We ran r2SCAN+rVV10 on Rb2AgBr3Cl in Amm2 and found that its density of states N(E) averaged over approximately E_F ± 0.4 eV is 0.341 states/eV per atom.